compound; system; functional; shortest interfacial C–Mo bond, adsorbate C to surface Mo [Å]; maximum C-C bond length within the adsorbate [Å]; maximum Mo-C bond length within the adsorbate [Å]
Mo(PhEt)2 adsorbed on Mo(110) precovered with 0.6 PhEt per nm²; 1.75 nm² cell, PhEt: ethylbenzene; rev-vdW-DF2; 2.26; 1.53; 2.46